Calculated properties

DFT (LDA) run on HfSn₂PtS₈ [P3m1] finished: directionally averaged hole effective mass (harmonic mean) = 1.577 m_0, median of the energy distribution of optical transitions = 4.024 eV
vdW-DF-cx run on F [I4/m] (remark: doubtful) finished: directionally averaged hole effective mass (harmonic mean) = 6.438 m_0
DFT (PBEsol) run on RbKCl₂F₁₂ [R3̄] finished: directionally averaged hole effective mass (harmonic mean) = 4.632 m_0
MVS run on C₆F₆ [P2₁/c] finished: directionally averaged hole effective mass (harmonic mean) = 4.944 m_0
WC run on cubic BaSnO₃ [Pm3̄m] (remark: doubtful) finished: directionally averaged hole effective mass (harmonic mean) = 0.960 m_0
vdW-DF-cx run on AlN [F-43m], at 9 GPa finished: directionally averaged hole effective mass (harmonic mean) = 1.054 m_0
DFT (PBEsol) run on KTlO [C2/m], -3.6% uniaxial strain along [010] finished: directionally averaged hole effective mass (harmonic mean) = 1.417 m_0, E_strain = 5.333 meV atom⁻¹, σ_uniaxial (tensile > 0) = -2.003 GPa
TASK run on AgCd₂SbSe₄ [Cm] (remark: doubtful) finished: directionally averaged hole effective mass (harmonic mean) = 1.021 m_0